Calculated properties

ωB97M-V/SMD//B3LYP-D4 with no outer waters predicts that aqueous-phase [Ga(N2H5)(OH)(H2O)4]3+ (octahedral, singlet, ligand bound by 1 amine N, protonated at amine N; ligand, in any protonation state: hydrazine) has a Wiberg bond index (WBI) for Ga–N(amine) of 0.35, a bond order between gallium and coordinated OH⁻ from Wiberg analysis of 0.63, a min. Ga–O(aqua) Wiberg bond order (WBO) of 0.37 and a highest WBI among the Ga–H2O bonds of 0.39.